Within HSE06 on r2SCAN geometries, the Mo primary knock-on atom (PKA) in moly disulfide (2H polytype, bonded to 6 S, 150-atom cell at 0 K, at r2SCAN+rVV10's lattice, kicked along [-0.32 1 -0.68 -0.47], 16° from pointing at a bonded neighbour, on a line that passes 0.7 Å from the S atom 2.3 Å ahead, one trajectory after a recoil of 22.6 eV) (remark: not checked against measurements) is found to have a trajectory maximum of E_pot − E_pot(perfect crystal) of 19.72 eV.
Within PBEsol on r2SCAN geometries, the Sb primary knock-on atom (PKA) in diantimony tritelluride (tetradymite structure, bonded to 6 Te, 140-atom cell at 0 K, at r2SCAN+rVV10's lattice, kicked along [-0.38 -0.62 1 0.15], 31° from pointing at a bonded neighbour, on a line that passes 1.5 Å from the Te atom 2.6 Å ahead, one trajectory after a recoil of 7.57 eV) (remark: not checked against measurements) is found to have a trajectory maximum of E_pot − E_pot(perfect crystal) of 5.08 eV.
Within r2SCAN molecular dynamics, the O primary knock-on atom (PKA) in hafnium(IV) oxide (monoclinic baddeleyite structure, axes a < b < c, β = 99°, bonded to 4 Hf, 192-atom cell at 0 K, kicked along [-0.2 -0.29 -1], 33° from pointing at a bonded neighbour, on a line that passes 0.9 Å from the O atom 2.5 Å ahead, one trajectory after a recoil of 42.8 eV) is found to have a potential energy relative to the perfect crystal at 27.77 fs of 22.87 eV, a potential energy relative to the perfect crystal at 42.01 fs of 26.40 eV, a potential energy relative to the perfect crystal at 63.7 fs of 29.09 eV, a potential energy relative to the perfect crystal at 93.75 fs of 28.90 eV, a potential energy relative to the perfect crystal at 139.35 fs of 24.77 eV and a potential energy relative to the perfect crystal at 209.13 fs of 22.01 eV.
Within HSE06 on r2SCAN geometries, a recoiling N atom in Si2N2O (sinoite structure, axes c < b < a, bonded to 3 Si, 200-atom cell at 0 K, kicked along [0.71 -0.33 1], 32° from pointing at a bonded neighbour, on a line that passes 0.9 Å from the Si atom 1.4 Å ahead, one trajectory after a recoil of 29.7 eV) (remark: not checked against measurements) is found to have a trajectory maximum of E_pot − E_pot(perfect crystal) of 22.17 eV.